- CrMnAlB2 (Amm2): r²SCAN states at the Fermi level per eV per atom of its element (Cr 3d) 0.79, states at the Fermi level per eV per atom of its element (Mn 3d) 0.80, states at the Fermi level per eV per atom of its element (Al 3p) 0.11, states at the Fermi level per eV per atom of its element (B 2p) 0.078
- DyCl3 (Cmcm): r2SCAN+rVV10 mean Bader charge (Dy) 2.12 e, mean Bader charge (Cl) -0.71 e
- BaIn3Sn2 (C2/m): r²SCAN elastic constant (C44) 15.3 GPa, elastic constant (C55) 20.5 GPa, elastic constant (C66) 18.5 GPa, elastic constant (C15) 0.8 GPa, elastic constant (C25) -2.2 GPa, elastic constant (C35) 0.3 GPa
- MgNiCo$_{5}$O$_{12}$ (P1): r2SCAN+U+rVV10 elastic constant (C11) 363 GPa, elastic constant (C12) 105 GPa, elastic constant (C13) 29.8 GPa, elastic constant (C22) 364 GPa, elastic constant (C23) 29.6 GPa, elastic constant (C33) 84.6 GPa
- C6H6NO8PrS (P-1, No. 2): r2SCAN+rVV10 quadrupole coupling size (S) 3.44 MHz, highest NQR line (S) 1.92 MHz
- Rh$_{7}$B$_{3}$ (P6$_{3}$mc): r²SCAN formation energy -0.27 eV per atom
- Ba2K2S6U (C2/m): HSE calculated band gap 2.37 eV
- Y2NiN2 (I4/mmm): r²SCAN plasma frequency 1.61 eV, rms Fermi velocity 3.49 ×10⁵ m/s, resistivity times mean free path 72.4 ×10⁻¹⁶ Ω m², lowest plasma frequency 1.20 eV, highest plasma frequency 2.21 eV, resistivity times mean free path along best axis 40.5 ×10⁻¹⁶ Ω m²
- Cs3Cr2O8H (C2/m): r²SCAN electron density of states mass 3.9 m_e, effective density of conduction states at 300 K 1.9e+20 per cm³, distance to the next conduction band 0.22 eV, hole mass 12 m_e, hole density of states mass 20 m_e, effective density of valence states at 300 K 2.2e+21 per cm³
- AcNiRuO$_{6}$ (P312): r2SCAN+U bulk over shear modulus 2.87, longitudinal sound speed 5.68 km/s, transverse sound speed 2.77 km/s, mean sound speed 3.11 km/s, Debye temperature 392 K, minimum lattice thermal conductivity 1.1 W/(m K)
- ErMnGe (Pnma): r²SCAN permittivity at 633 nm (ε1) 4.1, permittivity at 633 nm (ε2) 14
- RhGe$_{13}$Si$_{17}$P (Pm): r²SCAN electrons per atom (filled shells, Rh 4d) 8.3, band centre from the Fermi level (filled shells, Rh 4d) -3.37 eV, electrons per atom (filled shells, Ge 4s) 1.3, band centre from the Fermi level (filled shells, Ge 4s) -9.57 eV, electrons per atom (filled shells, Ge 4p) 2.8, band centre from the Fermi level (filled shells, Ge 4p) -3.97 eV
- MnCoZn$_{4}$ (C2/m): r²SCAN resistivity times mean free path along worst axis 30.5 ×10⁻¹⁶ Ω m²
- CdMn$_{2}$TiO$_{6}$ (R3): r2SCAN+U hole mass (in the ab plane) 1.4 m_e, hole mass (along c) 1.2 m_e
- CuMnIn$_{4}$S$_{8}$ (R3m): r²SCAN mean Bader basin volume (Cu) 15.1 Å³, mean Bader basin volume (Mn) 10.8 Å³, mean Bader basin volume (In) 15.9 Å³, mean Bader basin volume (S) 26.2 Å³
- Mn$_{6}$Ni$_{16}$P$_{7}$ (Fm$\bar{3}$m): r²SCAN formation energy -0.53 eV per atom